Calculated properties

Compound  Space group  Case  Theory  Remark  Phonon thermal conductivity in the a direction inside one 100 nm grain [W/m·K]  Lattice contribution to the thermal conductivity along b within one grain of size 100 nm [W/m·K]  c-axis lattice thermal conductivity of a single 100 nm grain [W/m·K]
Cd₃Se₂S  Cc, No. 9  at 300 K  r²SCAN+rVV10  -  2.4  2.2  2.4
YBO₃  P1̄, No. 2  at 300 K  DFT-r2SCAN  -  3.1  3.1  2.9
BiCo₂BP₂O₁₀  P2₁/m, No. 11  at 600 K  r²SCAN+U  -  1.6  1.8  1.7
YAsTe  Pnma, No. 62  at 600 K  r²SCAN+rVV10  -  2.1  2.9  1.7
Cs₂NaVO₄  P2₁/m, No. 11  at 300 K  DFT-r2SCAN  -  0.75  0.87  0.67
Rb₃NaTh₂S₆  C2/m, No. 12  at 300 K  r²SCAN+rVV10  -  1.3  1.2  1.2
MgCr₂SnSe₆  R3, No. 146  at 600 K  DFT-r2SCAN  -  1.5  1.5  1.7
RhSnS  P2₁/c, No. 14  at 600 K  DFT-r2SCAN  -  3.9  4.0  3.9
AgAlTeSe  I212121  at 300 K  r²SCAN+rVV10  -  0.59  0.57  0.49
BaTm₂ZnO₅  Pnma, No. 62  at 300 K  DFT-r2SCAN  -  2.8  3.8  2.7
NaSnP  P6₃mc, No. 186  at 300 K  r²SCAN+rVV10  -  3.7  3.7  1.1
ZnAlPSe  R3m, No. 160  at 600 K  DFT-r2SCAN  -  7.5  7.5  4.1
Ga₂VMoO₆  C2/c, No. 15  at 600 K  r²SCAN+U  -  4.7  3.8  4.6
KH₂PO₃S  Cm, No. 8  at 300 K  DFT-r2SCAN  -  1.2  1.6  0.84
Sr3DyRhO6  R-3c  at 600 K  DFT-r2SCAN  -  1.9  1.9  3.2
CoMn(PO₄)₂  P2₁/m, No. 11  at 600 K  r²SCAN+U  -  2.3  3.0  2.4
BiIn₂SbO₈  Cmmm, No. 65  at 600 K  DFT-r2SCAN  -  6.8  4.0  7.2
AlSnO3  P-31m  at 300 K  DFT-r2SCAN  -  11  11  4.7
CuMnSbS₄  Imma, No. 74  at 600 K  DFT-r2SCAN  metallic, and in good metals electrons carry most of the heat; the lattice part leaves out scattering by electrons, so may be too high  1.3  1.6  1.3
WO2F2  Cmcm  at 600 K  r²SCAN+rVV10  -  4.6  4.5  0.90
CrSbO₄  Cmmm, No. 65  at 600 K  r²SCAN+U  -  12  9.8  21
BaPb₂BrF₅  P4/nmm, No. 129  at 300 K  DFT-r2SCAN  -  1.1  1.1  0.42
2H β-GaSe  -  at 300 K  r²SCAN+rVV10  -  12  12  0.78
Bi2SnTe4  R-3m  at 300 K  r²SCAN+rVV10  -  1.2  1.2  0.42
clinopyroxene CaMgGe₂O₆  -  at 300 K  DFT-r2SCAN  -  2.9  2.4  4.1
AgZn₂InS₄  I4̄2m, No. 121  at 300 K  DFT-r2SCAN  -  2.3  2.3  1.9
MgSiAsP  Cc, No. 9  at 600 K  DFT-r2SCAN  -  4.4  4.0  4.1
EuZrS3  Pnma  at 300 K  DFT-r2SCAN  -  1.8  1.6  1.5
NiMnS4  C2/m  at 600 K  r²SCAN+rVV10  metallic, and in good metals electrons carry most of the heat; the lattice part leaves out scattering by electrons, so may be too high  3.9  19  15
LiHoP₄O₁₂  C2/c, No. 15  at 600 K  DFT-r2SCAN  -  1.6  1.6  1.3
HoSI  Pmmn  at 600 K  r²SCAN+rVV10  -  1.3  1.3  0.19
BaCrSe₂F  P2₁/m, No. 11  at 300 K  DFT-r2SCAN  -  1.4  3.1  1.0